CoNiB (Fdd2), Ga on the Co site, substitution level 1/8 by r2SCAN -> substitution energy 0.55 eV
SrAu3 (R-3m) by PET-OMAD-S (machine-learned potential) -> ΔE_f -0.48 eV atom⁻¹
Nb6O (C2/m), F on the O site, substitution level 1/4 by HSE06 -> substitution energy 2.38 eV
Zr3GeSi (Cmmm) by MACE-MPA-0 (machine-learned potential) -> ΔE_f -0.86 eV atom⁻¹
MoIr (P4/mmm), (1 1 0) surface plane, 7.7-Å-thick slab by LDA (VWN) (remark: doubtful: it includes the strain energy of another functional's geometry) -> surface energy γ 3.65 J m⁻²
Sc3Mo4 (I4/mmm), (0 0 1) surface plane, 12.6-Å-thick slab by PBEsol -> workfunction 3.09 eV
ScAuIn (P-62m), (10-10) surface plane, 4.4-Å-thick slab by HSE06 -> calculated energy gap 0.00 eV
Ca3Ga2Ge2 (Immm), (0 1 0) surface plane, 8.9-Å-thick slab by LDA -> workfunction 3.39 eV
HgSbAs (R3m) by HSE06 (remark: doubtful: it includes the strain energy of another functional's geometry) -> ΔE_f 0.08 eV atom⁻¹
Hf2TaSe4Te2 (P3m1), neutral Se-site vacancy (site 2 of 4), 36 atoms per supercell by r²SCAN+D3(BJ) -> avg. 1NN radial relaxation around the defect (+ outward, − inward) -0.014 Å, maximum host-atom displacement 0.031 Å
Ga5AlN3As3 (P31m) by HSE06 -> D(E) averaged from about 0.4 eV below to about 0.4 eV above E_F 0.084 states/eV per atom
PtTa2S4Se2 (C2/m) by r²SCAN+D3(BJ) -> ΔE_f -0.98 eV atom⁻¹